DFT-PBEsol gives the (110) surface of Ta2W2VC5 (I4/mmm) (8.7 Å film) a DOS within ~0.2 eV of E$_F$ of 0.499 states/eV per atom. r2SCAN+SOC gives a Pb-on-Ag substitution in a sheet of AgAuCl$_4$ (1 in every 6 substituted) a work function φ of 5.91 eV.